DFT results

| Formula | Symmetry | System | measured | Theory | Remark | Computed band gap [eV] |
|---|---|---|---|---|---|---|
| KNaGe$_2$As$_2$ | - | film, in (11-20) orientation,, ~8 Å thick, outermost Na replaced by Ag | - | DFT-HSE06 | doubtful: the cells may differ in a second way, such as a distortion that only some of them made, so their differences needn't come from the stated change | 1.00 |
| Cu$_4$AlGa$_3$Se$_2$Te$_6$ | #1 | - | - | sX-LDA | - | 0.60 |
| In$_2$O$_3$(001) slab | #12 | 13.2 Å thick layer | bulk In2O3 (cubic, Ia-3): band gap = 2.6 eV (indirect, forbidden) | DFT-PBEsol | - | 0.76 |
| AlSiP$_3$(001) slab | #62 | 9.1 Å thick layer | - | r2SCAN+D3(BJ) | - | 0.47 |
| LaPtSiGe | #38 | - | - | DFT-PBEsol | - | 0.00 |
| SiGe | C2 | (100) surface, 12.3 Å film, hydrogen-capped | Si0.5Ge0.5 (alloy, amorphous): optical gap = 1.45 eV (film, hydrogenated a-Si,Ge:H, about 50 at.% Ge, glow discharge, Tauc plot) | DFT-PBEsol | - | 1.07 |
| SrPt4Sb4P2 | Cc | - | - | DFT-HSE06 | - | 0.39 |
| KGeO$_6$I | #149 | - | - | DFT-HSE06 | - | 4.79 |